First-principles data

| compound | space group | method | net magnetization [μB per atom] |
|---|---|---|---|
| RbLiMgS<sub>2</sub> | No. 119 | r2SCAN meta-GGA | 0.00 |